Simulation summary

Calculations on CsCl-type RbI in Pm-3m, No. 221 with GW (G0W0@PBE) yield a computed energy band gap of 5.45 eV. Experiment gives RbI (rocksalt, Fm-3m) a band gap of 6.0 eV (80 K, direct, Γ15(3/2)-Γ1 interband threshold, optical absorption).

With rev-vdW-DF2, we obtain for triclinic PbC2O4 in P-1, No. 2 (biaxially strained by +0.5% in the (001) plane) a mean atomic volume of 13.2 Å³ per atom.